Compound & Space group & Case & Method & Typical nearest-neighbour Mg–Mg separation [Å] & Typical shortest Mg–Rh distance for each Mg atom [Å] & Typical nearest-neighbour Rh–Rh separation [Å] \\
\hline
Rh & Fm-3m & random substitution of rhodium by magnesium, c = 12.0/100 per lattice site & GGA-PBEsol & 2.80 & 2.66 & 2.64 \\